sinoite (disilicon dinitride oxide), (010) biaxial strain, ε∥ = +3.6%, ε⊥ = 0 / DFT (PBEsol) / energy difference ΔE with respect to the unstrained lattice 35.80 meV per atom / average in-plane stress (σxx + σyy)/2 (tensile > 0) 13.29 GPa
cubic pyrochlore scandium pyrogermanate, (111) biaxial strain, ε = -0.8% / rigid-ion Morse (force field) / energy difference ΔE with respect to the unstrained lattice 1.161 meV per atom / average in-plane stress (σxx + σyy)/2 (tensile > 0) -2.328 GPa
MgO (magnesium oxide), (111) biaxial strain, ε∥ = +1.6%, ε⊥ = 0 / DFT (PBE) / energy difference ΔE with respect to the unstrained lattice 5.522 meV per atom / average in-plane stress (σxx + σyy)/2 (tensile > 0) 5.952 GPa
SbP4TaO10 in Pc, -1.5% biaxial strain in the (010) plane / MACE-MPA-0 (machine-learned potential) / energy difference ΔE with respect to the unstrained lattice 1.407 meV per atom / average in-plane stress (σxx + σyy)/2 (tensile > 0) -0.985 GPa
monoclinic Ba1 Ca1 Sb4 in Pm, (001) biaxial strain, ε = +0.8% / DFT (PBEsol) / energy difference ΔE with respect to the unstrained lattice 0.746 meV per atom / average in-plane stress (σxx + σyy)/2 (tensile > 0) 0.469 GPa
orthorhombic BiNiO3 in Pnma, +3% biaxial strain in the (001) plane, other dimensions held / DFT-LDA (remark: doubtful) / energy difference ΔE with respect to the unstrained lattice 23.08 meV per atom
monoclinic Mo4 S5 Se3 in Pm, (001) biaxial strain, ε∥ = -2.4%, ε⊥ = 0 / GFN1-xTB (tight binding) (remark: doubtful: it relaxed to a cell whose proportions differ from the given one's by over 8%) / energy difference ΔE with respect to the unstrained lattice 12.31 meV per atom / average in-plane stress (σxx + σyy)/2 (tensile > 0) -4.593 GPa
wurtzite BP in P63mc, +2% biaxial strain in the (0001) plane, other dimensions held / DFT (PBE) / energy difference ΔE with respect to the unstrained lattice 12.74 meV per atom / average in-plane stress (σxx + σyy)/2 (tensile > 0) 8.382 GPa
rock-salt CsF in Fm-3m, +3% biaxial strain in the (001) plane / MACE-MPA-0 (machine-learned potential) / energy difference ΔE with respect to the unstrained lattice 5.837 meV per atom / average in-plane stress (σxx + σyy)/2 (tensile > 0) 1.031 GPa
elpasolite cesium silver antimony chloride, (001) biaxial strain, ε = +1.5% / DFT (PBEsol) / energy difference ΔE with respect to the unstrained lattice 1.787 meV per atom / average in-plane stress (σxx + σyy)/2 (tensile > 0) 0.672 GPa
monoclinic Ge1 Si1 in Cm, (010) biaxial strain, ε = +0.8% / GFN1-xTB (tight binding) / energy difference ΔE with respect to the unstrained lattice 1.381 meV per atom / average in-plane stress (σxx + σyy)/2 (tensile > 0) 1.185 GPa
In3GaAl2N6 in P3m1, +0.8% uniaxial strain along [11-20] / DFT (PBE) / energy difference ΔE with respect to the unstrained lattice 0.491 meV per atom / tension-positive uniaxial stress 1.535 GPa
CrNb2CN2 in Immm, +2.4% biaxial strain in the (001) plane / PET-OMat-S (machine-learned potential) / energy difference ΔE with respect to the unstrained lattice 16.79 meV per atom / average in-plane stress (σxx + σyy)/2 (tensile > 0) 10.33 GPa
orthorhombic Fe3 Ga2 Mn3 in Amm2, (010) biaxial strain, ε = -3% / SevenNet-0 (machine-learned potential) / energy difference ΔE with respect to the unstrained lattice 9.943 meV per atom / average in-plane stress (σxx + σyy)/2 (tensile > 0) -3.642 GPa
ferroelectric lithium niobate, (101̄0) biaxial strain, ε = +2.4% / DFT (PBEsol) / energy difference ΔE with respect to the unstrained lattice 8.152 meV per atom / average in-plane stress (σxx + σyy)/2 (tensile > 0) 5.360 GPa
half-Heusler lithium zinc phosphide, +1% [001] uniaxial strain, lateral dimensions fixed / DFT-LDA / energy difference ΔE with respect to the unstrained lattice 0.642 meV per atom / tension-positive uniaxial stress 1.403 GPa
Se1 Te1 W1, 2D slab, εxx = +6%, other strain components zero, x ∥ shortest lattice vector / DFT (PBE) / energy difference ΔE with respect to the unstrained lattice 26.89 meV per atom / uniaxial stress as force per unit width (positive for tension) 4.246 N/m
hexagonal B4 Rh5 in P6₃/mmc, -0.5% [112̄0] uniaxial strain / PET-OMAD-S (machine-learned potential) / energy difference ΔE with respect to the unstrained lattice 0.180 meV per atom / tension-positive uniaxial stress -1.088 GPa
monoclinic Ge1 Sb4 Sn1 Te8 in Cm, (001) biaxial strain, ε = +1.2% / PET-OMat-S+D3(BJ) (machine-learned potential) / energy difference ΔE with respect to the unstrained lattice 2.491 meV per atom / average in-plane stress (σxx + σyy)/2 (tensile > 0) 0.978 GPa
orthorhombic Ge1 Sc2 Se2 Te2 in Pmm2, (010) biaxial strain, ε = +0.75% / SevenNet-0 (machine-learned potential) / energy difference ΔE with respect to the unstrained lattice 0.817 meV per atom / average in-plane stress (σxx + σyy)/2 (tensile > 0) 0.631 GPa
zinc-blende GaAs in F-43m, -1% biaxial strain in the (110) plane / DFT (PBEsol) / energy difference ΔE with respect to the unstrained lattice 2.361 meV per atom / average in-plane stress (σxx + σyy)/2 (tensile > 0) -1.554 GPa
tetragonal Hf1 O4 Zr1 in P4̄m2, (001) biaxial strain, ε∥ = +2%, ε⊥ = 0 / PET-OMat-S (machine-learned potential) / energy difference ΔE with respect to the unstrained lattice 15.68 meV per atom / average in-plane stress (σxx + σyy)/2 (tensile > 0) 10.49 GPa
trigonal As1 Ga2 P1 in P3m1, under +4.5% shear between [112̄0] and [11̄00] / PET-OMat-S+D3(BJ) (machine-learned potential) / energy difference ΔE with respect to the unstrained lattice 5.720 meV per atom / shear component of the stress tensor 1.933 GPa
3R delafossite YCuO₂, +0.5% [0001] uniaxial strain / SevenNet-0 (machine-learned potential) / energy difference ΔE with respect to the unstrained lattice 0.241 meV per atom / tension-positive uniaxial stress 0.984 GPa